| compound | case | functional | remark | a_iso(²⁷Al) [MHz] | b(²⁷Al) = (A_∥ − A_iso)/2 [MHz] |
|---|---|---|---|---|---|
| theta-Al2O3 | V_Al, charge 0, spin 3/2, on the Al site with 4 O at a mean 1.77 Å, about C2 symmetry, nucleus: Al with 6 O at 1.82 to 1.95 Å, part of the defect, 3.58 Å from the atom with the most spin | HSE06 | the ground state is unsure; the isotropic part lacks core polarization | -8.38 | 0.36 |
| AlN | C_i, charge +1, spin 1/2, about Cs symmetry, nucleus: Al with 4 N at 1.84 to 1.91 Å, 1.91 Å from the atom with the most spin | r2SCAN on HSE06 geometries | the isotropic part lacks core polarization | -9.34 | 0.77 |